Al₃As₃In₂P₂ (R3m) was studied in r²SCAN (remark: without LO-TO splitting), where its highest zone-center phonon equals 435 cm-1.
Al2Si2SO5 (Cm) was studied in HISS, where its bulk modulus equals 152 GPa.
Within r²SCAN+D3(BJ), ordered Al₀.₅Ga₀.₅N (P4/mmm) is found to have a volume of 9 Å³/atom.
Within PBEsol, MoTa (Cmmm) is found to have a volume of 16 Å³/atom.
Within LDA, Al₂AsBP₂ (I-4m2) (-2.4% biaxial (001) strain at constant perpendicular cell length) is found to have a theoretical smallest direct gap of 0.554 eV.
BaRaSe₃Sr (C2/m) was studied in PBEsol (remark: doubtful: it relaxed to a cell whose proportions differ from the given one's by over 8%), where its formation energy equals -2.0 eV/atom.
AlCdIrTi (F-43m) was studied in PET-OMat-S (machine-learned potential) (remark: without LO-TO splitting), where its highest zone-center phonon equals 254 cm-1.
C₃Ca₃Se (P-6m2) (uniaxially strained by -0.75% along [0001]) was studied in PBEsol, where its energy relative to the unstrained cell equals 0.604 meV/atom and its uniaxial stress, positive in tension equals -0.950 GPa.
H₆K₂Pd (Fm-3m) was studied in PBEsol (remark: doubtful), where its hole mass (harmonic mean over directions) equals 2.548 m_e.
Within PBEsol, Al₃InPSb₃ (R3m) is found to have a volume of 28 Å³/atom.
TiNbSe4 (P2/m) (+1% biaxial strain in the (001) plane) was studied in rVV10, where its volume equals 23 Å³/atom.
AsNP₆Pt₄ (P1) was studied in LDA (remark: doubtful: it includes the strain energy of another functional's geometry), where its energy of mixing from Pt2P3N and Pt2AsP3 in the P21 structure equals 45.23 meV/atom.
CN₅Ti₆ (P-3m1) was studied in PBEsol, where its lowest optical phonon at the zone centre (negative if imaginary) equals 132.1 cm⁻¹, its resistivity from phonons at 300 K (in the basal plane) equals 16.17 μΩ cm, its resistivity from phonons at 300 K (along c) equals 20.11 μΩ cm, its electron-phonon coupling constant λ equals 0.588 and its electrons' mean free path at 300 K equals 4.940 nm.
AlNi₃SrZn (P2/m) was studied in PBEsol, where its bulk modulus equals 104 GPa.
Al₃InS₄Se₂ (Cm) was studied in PBEsol, where its electron effective mass equals 0.30 m_e.
Al₂InLi₃Se₆ (I-4) was studied in PBEsol, where its highest zone-centre vibration of the computed cell equals 395.0 cm⁻¹ and its hole mass (harmonic mean over directions) equals 0.553 m_e.